Relaxed structures from a DFT study of atomic H adsorbed on Al/Co-terminated CoAl(110) precovered with 17.6 Co per nm²

They can include metastable forms and reference structures, such as a clean host or a free molecule. Learned potentials proposed many of the starting structures, and made any amorphous part.

A slab (Al32Co48H, net moment 32.8 μB), relaxed in rev-vdW-DF2 with the first 32 atoms held:
81
Lattice="9.8332 0 0 -3.2777 9.2708 0 0 0 22.5" pbc="T T F"
Al 0 0 6
Co 2.458 0 6
Al 4.917 0 6
Co 7.375 0 6
Co -0.819 2.318 6
Al 1.639 2.318 6
Co 4.097 2.318 6
Al 6.555 2.318 6
Al -1.639 4.635 6
Co 0.819 4.635 6
Al 3.278 4.635 6
Co 5.736 4.635 6
Co -2.458 6.953 6
Al 0 6.953 6
Co 2.458 6.953 6
Al 4.917 6.953 6
Co 0.819 1.159 8.007
Al 3.278 1.159 8.007
Co 5.736 1.159 8.007
Al 8.194 1.159 8.007
Al 0 3.477 8.007
Co 2.458 3.477 8.007
Al 4.917 3.477 8.007
Co 7.375 3.477 8.007
Co -0.819 5.794 8.007
Al 1.639 5.794 8.007
Co 4.097 5.794 8.007
Al 6.555 5.794 8.007
Al -1.639 8.112 8.007
Co 0.819 8.112 8.007
Al 3.278 8.112 8.007
Co 5.736 8.112 8.007
Co 2.459 0 10.017
Co 7.374 0.001 10.018
Co -0.816 2.317 10.016
Al 1.642 2.317 10.014
Co 4.1 2.316 10.023
Al 6.559 2.319 10.018
Co 0.822 4.633 10.014
Al 3.279 4.632 10.014
Co 5.736 4.635 10.017
Al 8.194 4.632 10.006
Al 0.003 6.955 10.006
Co 2.461 6.951 10.016
Al 4.918 6.954 10.012
Co 7.373 6.955 10.011
Al -3.277 9.269 10.012
Al 1.639 9.267 10.018
Al 3.282 1.147 12.039
Co 0.824 1.154 12.046
Al 8.198 1.164 12.033
Al 0.01 3.478 12.037
Al 4.93 3.477 12.039
Co -0.814 5.791 12.012
Al 1.642 5.785 12.037
Co 4.104 5.793 12.046
Al 6.567 5.795 12.031
Al -1.635 8.101 12.031
Al 3.275 8.107 12.033
Co 5.741 1.156 12.059
Co 2.467 3.471 12.057
Co 7.393 3.492 12.059
Co 0.812 8.09 12.059
Co 5.735 8.113 12.051
Co -0.789 2.301 13.999
Co 1.667 2.276 13.986
Co 4.128 2.297 14.004
Co 6.587 2.321 13.985
Co 0.903 4.577 14.015
Co 3.327 4.623 13.986
Co 5.784 4.633 14.003
Co -1.587 4.663 14.006
Co -0.009 6.896 14.005
Co 2.485 6.931 13.998
Co 4.927 6.945 13.985
Co 7.35 6.972 14.008
Co -0.801 9.227 14.003
Co 1.646 9.241 13.985
Co -3.267 9.265 13.985
Co 4.106 9.265 13.998
H -0.258 5.399 14.964

A slab (Al32Co48H, net moment 32.8 μB), relaxed in rev-vdW-DF2 with the first 32 atoms held:
81
Lattice="9.8332 0 0 -3.2777 9.2708 0 0 0 22.5" pbc="T T F"
Al 0 0 6
Co 2.458 0 6
Al 4.917 0 6
Co 7.375 0 6
Co -0.819 2.318 6
Al 1.639 2.318 6
Co 4.097 2.318 6
Al 6.555 2.318 6
Al -1.639 4.635 6
Co 0.819 4.635 6
Al 3.278 4.635 6
Co 5.736 4.635 6
Co -2.458 6.953 6
Al 0 6.953 6
Co 2.458 6.953 6
Al 4.917 6.953 6
Co 0.819 1.159 8.007
Al 3.278 1.159 8.007
Co 5.736 1.159 8.007
Al 8.194 1.159 8.007
Al 0 3.477 8.007
Co 2.458 3.477 8.007
Al 4.917 3.477 8.007
Co 7.375 3.477 8.007
Co -0.819 5.794 8.007
Al 1.639 5.794 8.007
Co 4.097 5.794 8.007
Al 6.555 5.794 8.007
Al -1.639 8.112 8.007
Co 0.819 8.112 8.007
Al 3.278 8.112 8.007
Co 5.736 8.112 8.007
Al -0.001 0 10.011
Co 2.46 0 10.013
Al 4.917 0 10.012
Co 7.373 0.001 10.016
Al 1.638 2.316 10.012
Co 4.096 2.316 10.02
Al 6.555 2.318 10.013
Co 9.012 2.319 10.016
Al -1.638 4.636 10.012
Co 0.821 4.635 10.019
Al 3.28 4.634 10.014
Co 5.737 4.637 10.02
Co -2.457 6.952 10.013
Al 0.002 6.952 10.01
Co 2.459 6.952 10.019
Al 4.918 6.954 10.012
Al 3.272 1.147 12.039
Co 0.818 1.155 12.044
Al 8.199 1.155 12.036
Al 0.001 3.473 12.03
Al 4.919 3.475 12.038
Co -0.815 5.795 12.046
Al 1.644 5.791 12.037
Al 6.565 5.803 12.039
Al -1.637 8.111 12.024
Co 0.82 8.107 12.046
Al 3.282 8.112 12.03
Co 5.739 8.114 12.044
Co 5.736 1.158 12.05
Co 2.461 3.47 12.051
Co 7.376 3.477 12.05
Co 4.104 5.794 12.051
Co 9.824 0.007 14.025
Co -0.81 2.31 14.002
Co 1.646 2.303 13.982
Co 4.103 2.294 14.001
Co 6.564 2.312 13.986
Co -1.62 4.625 13.982
Co 0.84 4.611 14.004
Co 3.299 4.621 13.983
Co 5.761 4.639 14.002
Co 0.053 6.916 13.996
Co 2.489 6.942 14.004
Co -2.406 6.95 14.018
Co 4.933 6.951 13.982
Co -0.799 9.223 14.018
Co 1.655 9.257 13.982
Co 4.107 9.265 14.002
H -2.064 8.412 14.935

A slab (Al32Co48H, net moment 32.8 μB), relaxed in rev-vdW-DF2 with the first 32 atoms held:
81
Lattice="9.8332 0 0 -3.2777 9.2708 0 0 0 22.5" pbc="T T F"
Al 0 0 6
Co 2.458 0 6
Al 4.917 0 6
Co 7.375 0 6
Co -0.819 2.318 6
Al 1.639 2.318 6
Co 4.097 2.318 6
Al 6.555 2.318 6
Al -1.639 4.635 6
Co 0.819 4.635 6
Al 3.278 4.635 6
Co 5.736 4.635 6
Co -2.458 6.953 6
Al 0 6.953 6
Co 2.458 6.953 6
Al 4.917 6.953 6
Co 0.819 1.159 8.007
Al 3.278 1.159 8.007
Co 5.736 1.159 8.007
Al 8.194 1.159 8.007
Al 0 3.477 8.007
Co 2.458 3.477 8.007
Al 4.917 3.477 8.007
Co 7.375 3.477 8.007
Co -0.819 5.794 8.007
Al 1.639 5.794 8.007
Co 4.097 5.794 8.007
Al 6.555 5.794 8.007
Al -1.639 8.112 8.007
Co 0.819 8.112 8.007
Al 3.278 8.112 8.007
Co 5.736 8.112 8.007
Al -0.002 0.003 10.014
Co 2.455 0.002 10.014
Al 4.916 0.004 10.005
Co 7.374 0.001 10.017
Al 1.635 2.318 10.014
Co 4.093 2.319 10.016
Al 6.551 2.317 10.017
Co 9.011 2.32 10.023
Al -1.64 4.639 10.017
Co 0.818 4.636 10.017
Al 3.277 4.637 10.011
Co 5.736 4.636 10.018
Al -0.004 6.952 10.005
Co 2.459 6.952 10.01
Al 4.915 6.953 10.011
Co 7.372 6.956 10.016
Al 3.267 1.158 12.037
Al 8.18 1.16 12.038
Al -0.006 3.489 12.038
Co 2.453 3.482 12.046
Al 4.911 3.473 12.032
Al 1.634 5.805 12.03
Co 4.097 5.794 12.05
Al 6.557 5.801 12.032
Al -1.642 8.122 12.037
Co 0.814 8.116 12.011
Al 3.266 8.113 12.03
Co 5.729 8.115 12.046
Co 5.716 1.145 12.057
Co 0.81 1.166 12.056
Co 7.369 3.481 12.058
Co -0.813 5.817 12.057
Co 7.325 0.005 14.002
Co 9.782 0.015 13.986
Co 2.371 0.062 14.016
Co 4.064 2.339 13.998
Co 6.521 2.316 13.984
Co 8.981 2.341 14.003
Co 1.607 2.361 13.986
Co 3.263 4.645 13.984
Co 5.723 4.644 13.997
Co -1.649 4.668 13.984
Co 0.798 4.68 14.002
Co 2.48 6.938 14.006
Co 0.004 7.015 14.003
Co 4.902 6.964 13.984
Co 7.344 6.977 13.998
Co 1.582 9.247 14.003
H 0.254 8.512 14.961

A slab (Al32Co48H, net moment 32.8 μB), relaxed in rev-vdW-DF2 with the first 32 atoms held:
81
Lattice="9.8332 0 0 -3.2777 9.2708 0 0 0 22.5" pbc="T T F"
Al 0 0 6
Co 2.458 0 6
Al 4.917 0 6
Co 7.375 0 6
Co -0.819 2.318 6
Al 1.639 2.318 6
Co 4.097 2.318 6
Al 6.555 2.318 6
Al -1.639 4.635 6
Co 0.819 4.635 6
Al 3.278 4.635 6
Co 5.736 4.635 6
Co -2.458 6.953 6
Al 0 6.953 6
Co 2.458 6.953 6
Al 4.917 6.953 6
Co 0.819 1.159 8.007
Al 3.278 1.159 8.007
Co 5.736 1.159 8.007
Al 8.194 1.159 8.007
Al 0 3.477 8.007
Co 2.458 3.477 8.007
Al 4.917 3.477 8.007
Co 7.375 3.477 8.007
Co -0.819 5.794 8.007
Al 1.639 5.794 8.007
Co 4.097 5.794 8.007
Al 6.555 5.794 8.007
Al -1.639 8.112 8.007
Co 0.819 8.112 8.007
Al 3.278 8.112 8.007
Co 5.736 8.112 8.007
Al 0.002 0.002 10.017
Co 2.46 -0.001 10.016
Al 4.919 0 10.014
Co 7.376 -0.001 10.022
Co -0.82 2.318 10.017
Al 1.638 2.315 10.006
Co 4.099 2.316 10.014
Al 6.556 2.316 10.014
Al -1.638 4.636 10.011
Co 0.817 4.637 10.011
Al 3.28 4.637 10.006
Co 5.737 4.634 10.016
Al -0.001 6.952 10.012
Co 2.458 6.954 10.017
Al 4.916 6.951 10.017
Co 7.373 6.954 10.018
Al 3.285 1.16 12.036
Al 8.205 1.159 12.038
Al 0.009 3.478 12.031
Co 2.462 3.474 12.013
Al 4.918 3.469 12.036
Co 7.379 3.476 12.047
Al 1.641 5.785 12.031
Al 6.551 5.79 12.033
Al -1.637 8.117 12.033
Co 0.822 8.108 12.047
Al 3.281 8.102 12.038
Co 0.836 1.174 12.058
Co 5.742 1.154 12.057
Co -0.822 5.796 12.05
Co 4.088 5.774 12.058
Co 5.739 8.11 12.058
Co 0.028 0.006 13.985
Co -0.777 2.316 14.004
Co 1.685 2.346 14.005
Co 4.175 2.263 14.013
Co 6.599 2.307 13.987
Co -1.631 4.63 13.985
Co 3.266 4.582 14.005
Co 5.76 4.615 13.998
Co 0.792 4.655 14.008
Co -2.453 6.949 13.998
Co 0.008 6.948 13.985
Co 2.474 6.914 14.004
Co 4.92 6.925 13.985
Co 1.663 9.233 13.987
Co -0.792 9.255 13.998
Co 4.123 9.252 14.004
H 3.015 3.083 14.96

A slab (Al32Co48H, net moment 32.8 μB), relaxed in rev-vdW-DF2 with the first 32 atoms held:
81
Lattice="9.8332 0 0 -3.2777 9.2708 0 0 0 22.5" pbc="T T F"
Al 0 0 6
Co 2.458 0 6
Al 4.917 0 6
Co 7.375 0 6
Co -0.819 2.318 6
Al 1.639 2.318 6
Co 4.097 2.318 6
Al 6.555 2.318 6
Al -1.639 4.635 6
Co 0.819 4.635 6
Al 3.278 4.635 6
Co 5.736 4.635 6
Co -2.458 6.953 6
Al 0 6.953 6
Co 2.458 6.953 6
Al 4.917 6.953 6
Co 0.819 1.159 8.007
Al 3.278 1.159 8.007
Co 5.736 1.159 8.007
Al 8.194 1.159 8.007
Al 0 3.477 8.007
Co 2.458 3.477 8.007
Al 4.917 3.477 8.007
Co 7.375 3.477 8.007
Co -0.819 5.794 8.007
Al 1.639 5.794 8.007
Co 4.097 5.794 8.007
Al 6.555 5.794 8.007
Al -1.639 8.112 8.007
Co 0.819 8.112 8.007
Al 3.278 8.112 8.007
Co 5.736 8.112 8.007
Al -0.001 0.002 10.012
Co 2.458 0 10.019
Al 4.915 0.004 10.018
Co 7.373 0.001 10.017
Co -0.819 2.317 10.011
Al 1.636 2.318 10.012
Co 4.094 2.321 10.017
Al 6.551 2.317 10.006
Al -1.64 4.639 10.006
Co 0.818 4.637 10.017
Al 3.275 4.639 10.014
Co 5.732 4.638 10.014
Al -0.005 6.953 10.018
Co 2.455 6.956 10.023
Al 4.912 6.954 10.014
Co 7.371 6.955 10.017
Al 3.279 1.167 12.034
Al 8.189 1.171 12.031
Al -0.013 3.477 12.031
Co 2.45 3.481 12.046
Al 4.912 3.488 12.037
Co 7.368 3.482 12.012
Al 1.623 5.797 12.039
Al 6.543 5.795 12.037
Al -1.646 8.108 12.034
Al 3.27 8.126 12.039
Co 5.729 8.118 12.046
Co 0.819 1.159 12.051
Co 5.742 1.184 12.059
Co -0.841 5.781 12.059
Co 4.085 5.803 12.057
Co 0.812 8.117 12.059
Co 2.438 0.015 13.999
Co 4.899 0.04 13.985
Co 9.811 0.015 13.985
Co 7.345 0.053 14.004
Co -0.806 2.308 14.008
Co 1.618 2.334 13.985
Co 4.06 2.351 13.999
Co 6.554 2.384 14.005
Co 0.759 4.646 14.004
Co 8.131 4.615 14.005
Co 3.217 4.656 13.987
Co 5.641 4.702 14.016
Co -0.043 6.956 13.985
Co 2.416 6.983 14.005
Co 4.877 7.003 13.987
Co 7.331 6.977 13.999
H 6.803 3.881 14.96
